Calculations on the reaction O-H* + Ru(tmm)(CO)3 → O-Ru(CO)3(tmm·H)* (Ru(tmm)(CO)3 = tricarbonyl(trimethylenemethane)ruthenium) at a full inhibitor layer of (dimethylamino)trimethylsilane (bound by SiMe3(NMe2) + H* → SiC3H9* + C2H7N; 2.5 per nm²), less one molecule per cell, on α-cristobalite SiO2(101) with 4.9 Q³ silanols per nm² (1.63 nm² slab cell, gas phase at 10 Pa) with transition-state theory on optB88-vdW//r²SCAN+rVV10 (remark: not checked against measurements; the product can fall back, so it assumes a further step that takes 1 s; with estimated vibrations) yield a log₁₀ of the net reaction rate per surface site (s⁻¹) at 150 °C, side reactions ignored of -5.0, a log₁₀ of the net reaction rate per surface site (s⁻¹) at 250 °C, side reactions ignored of -6.7 and a log₁₀ of the net reaction rate per surface site (s⁻¹) at 350 °C, side reactions ignored of -7.8. With transition-state theory on ωB97M-V//r²SCAN+rVV10, we obtain for the reaction O-H* + SiCl4 → O-SiCl3* + HCl on amorphous HfO2 with 6.7 OH per nm² (1.19 nm² cell, gas at 10 Pa) (remark: r2SCAN+rVV10 missed its lab check on sticking probabilities; a lower path may exist; an adduct forms first, over the path's highest saddle; one patch of a glass that a learned potential made; the saddle may be that of another motion) a log₁₀ of the net reaction rate per surface site (s⁻¹) at 150 °C, side reactions ignored of 1.9, a log₁₀ of the net reaction rate per surface site (s⁻¹) at 250 °C, side reactions ignored of 1.6, a log₁₀ of the net reaction rate per surface site (s⁻¹) at 350 °C, side reactions ignored of 1.5 and a log₁₀ of the net reaction rate per surface site (s⁻¹) at 450 °C, side reactions ignored of 1.4. Calculations on the reaction [C6H5N]H* + Zr(NMe2)4 → [C6H5N]Zr(NMe2)3* + HNMe2 (Zr(NMe2)4 = tetrakis(dimethylamido)zirconium) at a full inhibitor layer of aniline (bound by aniline → C6H6N* + ½ H2; 2.7 per nm²) on clean W(110) surface (1.48 nm² slab cell, gas phase at 10 Pa) with transition-state theory on rev-vdW-DF2//r²SCAN+rVV10 (remark: not checked against measurements; with estimated vibrations) yield a log₁₀ of the net reaction rate per surface site (s⁻¹) at 150 °C, side reactions ignored of -8.0, a log₁₀ of the net reaction rate per surface site (s⁻¹) at 250 °C, side reactions ignored of -7.8 and a log₁₀ of the net reaction rate per surface site (s⁻¹) at 350 °C, side reactions ignored of -7.7. Calculations on the reaction [C2H3O2]* + Ru(EtCp)2 → EtCp* + [C2H3O2]Ru(EtCp)* (Ru(EtCp)2 = bis(ethylcyclopentadienyl)ruthenium) at a full inhibitor layer of acetic acid (bound by AcOH + OH* → C2H3O2* + H2O; 3.8 per nm²), less one molecule per cell, on disordered RuO2 on Ru(0001) with an OH density of 3.8 nm⁻² (ruthenium native-oxide model) (1.57 nm² slab cell, gas phase at 10 Pa) with transition-state theory on r²SCAN+rVV10 (remark: not checked against measurements; a product has no bond to the surface, and might desorb; from a constrained structure, not a true saddle; one patch of a glass that a learned potential made; the product can fall back, so it assumes a further step that takes 1 s; the reference layer relaxed to a lower form; with estimated vibrations) yield a log₁₀ of the net reaction rate per surface site (s⁻¹) at 150 °C, side reactions ignored of -30.6, a log₁₀ of the net reaction rate per surface site (s⁻¹) at 250 °C, side reactions ignored of -27.6 and a log₁₀ of the net reaction rate per surface site (s⁻¹) at 350 °C, side reactions ignored of -25.5. Calculations on the reaction Ru(tmm)(CO)3 → Ru(tmm)(CO)2* + CO* (Ru(tmm)(CO)3 = tricarbonyl(trimethylenemethane)ruthenium) at a full inhibitor layer of (dimethylamino)trimethylsilane (bound by SiMe3(NMe2) → SiC3H9* + C2H6N*; 1.1 per nm²), less one molecule per cell, on Ru(0001) with a (2×2) overlayer of 0.25 ML O in hcp hollow sites (1.76 nm² slab cell, gas phase at 10 Pa) with transition-state theory on r²SCAN+rVV10 (remark: not checked against measurements; the product can fall back, so it assumes a further step that takes 1 s; with estimated vibrations) yield a log₁₀ of the net reaction rate per surface site (s⁻¹) at 150 °C, side reactions ignored of 3.0, a log₁₀ of the net reaction rate per surface site (s⁻¹) at 250 °C, side reactions ignored of 2.6 and a log₁₀ of the net reaction rate per surface site (s⁻¹) at 350 °C, side reactions ignored of 2.4. Calculations on the reaction [C3H4F3S]* + Ru(EtCp)2 → EtCp* + [C3H4F3S]Ru(EtCp) (Ru(EtCp)2 = bis(ethylcyclopentadienyl)ruthenium) at a full inhibitor layer of CF3C2H4SH (bound by CF3C2H4SH → C3H4SF3* + ½ H2; 5.6 per nm²) on bare TiN(100) surface (1.78 nm² slab cell, gas phase at 10 Pa) with transition-state theory on rev-vdW-DF2//r²SCAN+rVV10 (remark: not checked against measurements; from a constrained structure, not a true saddle; the final products' energy is unknown; with estimated vibrations) yield a log₁₀ of the net reaction rate per surface site (s⁻¹) at 150 °C, side reactions ignored of -146.1, a log₁₀ of the net reaction rate per surface site (s⁻¹) at 250 °C, side reactions ignored of -118.4 and a log₁₀ of the net reaction rate per surface site (s⁻¹) at 350 °C, side reactions ignored of -99.5. Calculations on the reaction C4H3S* + H2O → thiophene + OH* at a full inhibitor layer of thiophene (bound by thiophene → C4H3S* + ½ H2; 4.7 per nm²) on clean Cu(111) surface (1.48 nm² slab cell, gas phase at 10 Pa) with transition-state theory on rev-vdW-DF2//r²SCAN+rVV10 (remark: r2SCAN+rVV10 missed its lab check on layers' densities and losses; a higher saddle may lie on the way; includes a rearrangement of the surface; other bonds change too; the loss may only thin the layer; the reference surface relaxed to a lower form; the surface rearranged as it relaxed) yield a log₁₀ of the net reaction rate per surface site (s⁻¹) at 150 °C, side reactions ignored of -7.1, a log₁₀ of the net reaction rate per surface site (s⁻¹) at 250 °C, side reactions ignored of -5.6, a log₁₀ of the net reaction rate per surface site (s⁻¹) at 350 °C, side reactions ignored of -4.6 and a log₁₀ of the net reaction rate per surface site (s⁻¹) at 450 °C, side reactions ignored of -3.8. Calculations on the reaction C5H15N2Si* → CH3* + C4H12N2Si* at a full inhibitor layer of tris(dimethylamino)(methyl)silane (bound by SiMe(NMe2)3 → SiC5H15N2* + C2H6N*; 1.3 per nm²) on clean Mo(110) surface (in-plane cell area 1.54 nm²) with transition-state theory on r²SCAN+rVV10 (remark: this method missed its lab check on layers' densities and losses; a higher saddle may lie on the way; faster ways of decomposing weren't searched; the product can fall back, so it assumes a further step that takes 1 s; the products may lie far above their lowest places; with estimated vibrations) yield a log₁₀ of the net reaction rate per surface site (s⁻¹) at 150 °C, side reactions ignored of -3.3, a log₁₀ of the net reaction rate per surface site (s⁻¹) at 250 °C, side reactions ignored of -2.8, a log₁₀ of the net reaction rate per surface site (s⁻¹) at 350 °C, side reactions ignored of -2.5 and a log₁₀ of the net reaction rate per surface site (s⁻¹) at 450 °C, side reactions ignored of -2.3. With transition-state theory on optB88-vdW//r²SCAN+rVV10, we obtain for the reaction [C2H3O2]* + MoCp2H2 → H* + [C2H3O2]MoH(C5H5)2 (MoCp2H2 = bis(cyclopentadienyl)dihydridomolybdenum) at a full inhibitor layer of acetic acid (bound by AcOH + NH2* → C2H3O2* + NH3; 4.3 per nm²) on a-Si3N4 with 4.3 NH2/nm² and 4.3 NH/nm² (1.16 nm² slab cell, gas phase at 10 Pa) (remark: not checked against measurements; its edge-sharing tetrahedra may be unusually reactive; one patch of a glass that a learned potential made; the slab has a lower form; with estimated vibrations) a log₁₀ of the net reaction rate per surface site (s⁻¹) at 150 °C, side reactions ignored of -27.5, a log₁₀ of the net reaction rate per surface site (s⁻¹) at 250 °C, side reactions ignored of -22.5 and a log₁₀ of the net reaction rate per surface site (s⁻¹) at 350 °C, side reactions ignored of -19.2.